Computed values

Task: estimate the r²SCAN result for Na₃AsS₄ [Pmn2₁].
Answer: net magnetic moment μ 0.00 μB/atom